DFT results

Task: estimate the ωB97M-V//PBE0-D3(BJ) result for the gas-phase reaction SiH3(NEt2) → SiH(NEt2) + H2.
Answer: reaction enthalpy at 298 K 144.8 kJ/mol, Gibbs energy of reaction at 298 K and 1 bar 111 kJ/mol, Gibbs energy of reaction at 500 K and 1 bar 87 kJ/mol and Gibbs energy of reaction at 700 K and 1 bar 62 kJ/mol

Q: What does PBE0-D3(BJ)//ωB97X-D3(BJ) give for the gas-phase addition MoO2(acac)2 + NH3 → MoO(acac)2(NH2)(OH) (acac: acetylacetonate) (remark: not checked against measurements)?
A: The reaction enthalpy at 298 K is 59.6 kJ/mol.

Task: estimate the ωB97M-V//PBE0-D3(BJ) result for the gas-phase reaction Rh(hfac)3 + H2 → RhH(hfac)2 + Hhfac (hfac: hexafluoroacetylacetonato) (remark: not checked against measurements).
Answer: reaction enthalpy at 298 K 61.7 kJ/mol, Gibbs energy of reaction at 298 K and 1 bar 31 kJ/mol, Gibbs energy of reaction at 500 K and 1 bar 9 kJ/mol and Gibbs energy of reaction at 700 K and 1 bar -12 kJ/mol

Q: What does PW6B95-D3(BJ)//ωB97X-D3(BJ) give for the gas-phase reaction Hf(CH3O)(MeCp)2(CH3) + SiH3NHSiH3 → Hf(N(SiH3)2)(CH3O)(MeCp)2 + CH4 (second reactant: a molecular model of an imide bridge; surface modeled: silicon nitride) (remark: not checked against measurements)?
A: The reaction enthalpy at 298 K is -138.0 kJ/mol.

Q: What does CCSD(T)//ωB97X-D3(BJ) give for the reaction of ZrF4 with HCl to form ZrClF3 and HF in the gas phase (remark: the same calculation in ωB97M-V missed its lab check on transition metals' reaction enthalpies)?
A: The reaction enthalpy at 298 K is 21.6 kJ/mol.

Q: What does PBE0-D3(BJ)//ωB97X-D3(BJ) give for the silyl-transfer reaction ScBr3 + SiH2Cl2 → Sc(SiHCl2)Br2 + HBr in the gas phase (remark: not checked against measurements)?
A: The reaction enthalpy at 298 K is 145.7 kJ/mol.

Q: What does PBE0-D3(BJ) give for the gas-phase reaction Hf(MeCp)2Me(OMe) + H2O → Hf(MeCp)2Me(OH) + MeOH (remark: not checked against measurements)?
A: The reaction enthalpy at 298 K is 10.8 kJ/mol and the reaction entropy at 298 K and 1 bar is 15 J/(mol K).

Task: estimate the r2SCAN-D4//PBE0-D3(BJ) result for the gas-phase reaction Al(N(CH3)2)2Br → Al(N(CH3)2)(CH3N)Br + CH3 (remark: not checked against measurements).
Answer: reaction enthalpy at 298 K 325.9 kJ/mol

Task: estimate the r2SCAN-D4//PBE0-D3(BJ) result for the gas-phase reaction Nb(OtBu)5 + NH3 → Nb(NH2)(OtBu)4 + tBuOH (remark: not checked against measurements).
Answer: reaction enthalpy at 298 K 41.7 kJ/mol

Task: estimate the CCSD(T)//ωB97X-D3(BJ) result for the gas-phase ligand exchange MoCl4 + SiH3N(CH3)2 → Mo(N(CH3)2)Cl3 + SiH3Cl (remark: not checked against measurements).
Answer: reaction enthalpy at 298 K -38.9 kJ/mol

Task: estimate the ωB97M-V//ωB97X-D3(BJ) result for the gas-phase oxidative addition RhCp(CO) + CH3CH2I → Rh(C2H5)CpI(CO) (remark: this method missed its lab check on transition metals' reaction enthalpies).
Answer: reaction enthalpy at 298 K -188.8 kJ/mol, Gibbs energy of reaction at 100 °C and 1 bar -118.6 kJ/mol, Gibbs energy of reaction at 200 °C and 1 bar -99.3 kJ/mol, Gibbs energy of reaction at 300 °C and 1 bar -80.0 kJ/mol and Gibbs energy of reaction at 400 °C and 1 bar -60.9 kJ/mol

Q: What does r2SCAN+rVV10//PBE0-D3(BJ) give for the gas-phase reaction MoH2Cp2 → MoH2Cp + Cp (remark: not checked against measurements; a ground state's spin is unsure)?
A: The reaction enthalpy at 298 K is 477.6 kJ/mol.

Q: What does r2SCAN-D4//ωB97X-D3(BJ) give for the oxo-transfer reaction Co(CO)3 + N2O → CoO(CO)3 + N2 in the gas phase (remark: the same calculation in ωB97M-V missed its lab check on transition metals' reaction enthalpies)?
A: The reaction enthalpy at 298 K is -83.8 kJ/mol.

Task: estimate the ωB97M(2)//PBE0-D3(BJ) result for the gas-phase reaction Ti(NMe2)3(NiPr2) → TiH(NMe2)3 + iPrN=CMe2 (remark: not checked against measurements).
Answer: reaction enthalpy at 298 K 168.7 kJ/mol

Q: What does CCSD(T)//ωB97X-D3(BJ) give for the vapor-phase conversion of TaCl5 and SiCl3 into TaCl4 and SiCl4 by an abstraction mechanism (remark: the same calculation in ωB97M-V missed its lab check on transition metals' reaction enthalpies; strong spin-orbit coupling is left out)?
A: The reaction enthalpy at 298 K is -105.1 kJ/mol.

Q: What does PBE0-D3(BJ) give for the gas-phase reaction ZrCp(NMe2)3 + NH3 → ZrCp(NH2)(NMe2)2 + HNMe2 (remark: not checked against measurements)?
A: The reaction enthalpy at 298 K is 3.7 kJ/mol and the reaction entropy at 298 K and 1 bar is 26 J/(mol K).

Task: estimate the r2SCAN+rVV10//PBE0-D3(BJ) result for the gas-phase reaction MoO2F2 → MoOF2 + O (remark: not checked against measurements).
Answer: reaction enthalpy at 298 K 656.5 kJ/mol

Q: What does ωB97M-V//PBE0-D3(BJ) give for the gas-phase reaction Hf(iBu)4 → HfH(iBu)3 + Me2C=CH2 (remark: not checked against measurements)?
A: The reaction enthalpy at 298 K is 114.8 kJ/mol, the Gibbs energy of reaction at 298 K and 1 bar is 59 kJ/mol, the Gibbs energy of reaction at 500 K and 1 bar is 19 kJ/mol and the Gibbs energy of reaction at 700 K and 1 bar is -22 kJ/mol.

Task: estimate the ωB97M-V//PBE0-D3(BJ) result for the gas-phase reaction Rh(hfac)(CO)2 + NH3 → Rh(NH2)(CO)2 + Hhfac (hfac: hexafluoroacetylacetonato) (remark: not checked against measurements).
Answer: reaction enthalpy at 298 K 174.1 kJ/mol, Gibbs energy of reaction at 298 K and 1 bar 157 kJ/mol, Gibbs energy of reaction at 500 K and 1 bar 144 kJ/mol and Gibbs energy of reaction at 700 K and 1 bar 131 kJ/mol

Q: What does PBE0-D3(BJ) give for the gas-phase reaction CH3N(CH3)CH2C(CH3)O → CH3N(CH2)CH3 + CH3CO (remark: not checked against measurements)?
A: The reaction enthalpy at 298 K is 298.2 kJ/mol and the reaction entropy at 298 K and 1 bar is 193 J/(mol K).

Q: What does ωB97M-V//PBE0-D3(BJ) give for the gas-phase reaction SiHMe3 + NH3 → SiMe3(NH2) + H2?
A: The reaction enthalpy at 298 K is -45.7 kJ/mol, the Gibbs energy of reaction at 298 K and 1 bar is -40 kJ/mol, the Gibbs energy of reaction at 500 K and 1 bar is -38 kJ/mol and the Gibbs energy of reaction at 700 K and 1 bar is -37 kJ/mol.

Task: estimate the RPBE//PBE0-D3(BJ) result for the gas-phase reaction Ru(MeCp)2 → Ru(MeCp) + MeCp (remark: not checked against measurements).
Answer: reaction enthalpy at 298 K 487.6 kJ/mol

Task: estimate the r2SCAN-D4//ωB97X-D3(BJ) result for the gas-phase reaction MoH2Cp2 + SiH3OSiOSiH3 → MoH(SiH(OSiH3)2)Cp2 (second reactant: a molecular model of a twofold Si, which is a silylene; surface modeled: silica) (remark: not checked against measurements).
Answer: reaction enthalpy at 298 K -198.4 kJ/mol

Q: What does ωB97M(2)//PBE0-D3(BJ) give for the gas-phase reaction Pd(hfac)2 + NH3 → Pd(NH2)(hfac) + Hhfac (hfac: hexafluoroacetylacetonato) (remark: not checked against measurements)?
A: The reaction enthalpy at 298 K is 176.1 kJ/mol.

Task: estimate the CCSD(T)//ωB97X-D3(BJ) result for the gas-phase reaction HfI4 + cyclo[NHSiH2NHSiH2] → Hf(cyclo[NSiH2NHSiH2])I3 + HI (second reactant: a molecular model of a silazane ring of two Si; surface modeled: silicon nitride) (remark: not checked against measurements; a structure keeps a stray imaginary mode).
Answer: reaction enthalpy at 298 K 20.9 kJ/mol

Q: What does ωB97M(2)//PBE0-D3(BJ) give for the gas-phase reaction Al(EtCp)(CH3)2 → Al(EtCp) + C2H6 (remark: not checked against measurements)?
A: The reaction enthalpy at 298 K is 43.1 kJ/mol.

Task: estimate the PW6B95-D3(BJ)//ωB97X-D3(BJ) (ωB97X-V for some structures) result for the gas-phase oxidative addition MoCp(CO)(NO) + SiH4 → MoH(SiH3)Cp(CO)(NO) (remark: the same calculation in ωB97M-V missed its lab check on transition metals' reaction enthalpies; the bond is only partly broken in the product).
Answer: reaction enthalpy at 298 K -143.4 kJ/mol

Task: estimate the PBE0-D3(BJ)//ωB97X-D3(BJ) result for the vapor-phase conversion of HfF4 and CH3 into HfF3 and CH3F by an abstraction mechanism (remark: the same calculation in ωB97M-V missed its lab check on transition metals' reaction enthalpies; strong spin-orbit coupling is left out).
Answer: reaction enthalpy at 298 K 189.7 kJ/mol

Q: What does r2SCAN-D4//ωB97X-D3(BJ) give for the abstraction SiCl(CH3)3(g) + H(g) → Si(CH3)3(g) + HCl(g)?
A: The reaction enthalpy at 298 K is 56.5 kJ/mol.

Task: estimate the r2SCAN-D4//PBE0-D3(BJ) result for the gas-phase reaction Ta(OMe)5 → TaH(OMe)4 + HCHO (remark: not checked against measurements).
Answer: reaction enthalpy at 298 K 223.4 kJ/mol

Task: estimate the ωB97M(2)//PBE0-D3(BJ) result for the gas-phase reaction Ga(OEt)3 + HF → GaF(OEt)2 + EtOH (remark: not checked against measurements).
Answer: reaction enthalpy at 298 K -22.3 kJ/mol

Q: What does CCSD(T)//PBE0-D3(BJ) give for the gas-phase reaction GaH2(NEtMe) → GaH2(NHMe) + C2H4 (remark: not checked against measurements)?
A: The reaction enthalpy at 298 K is 76.0 kJ/mol.